the reaction N2H4* → NH2NH* + H* on Mo(110) precovered with 7.1 NH per nm², 1.12 nm² cell by harmonic transition-state theory on r2SCAN+rVV10//rev-vdW-DF2 (remark: the same calculation in rev-vdW-DF2 missed its lab check on clean surfaces' barriers; the layer rearranges into a lower form than its reference; the layer has a lower arrangement that the search missed; the layer rearranges into a higher form than its reference, and a lower one may exist; the search may have missed a lower arrangement of the layer) -> 300 °C reverse rate constant per site at unit coverages, log10(k/s⁻¹) -2.8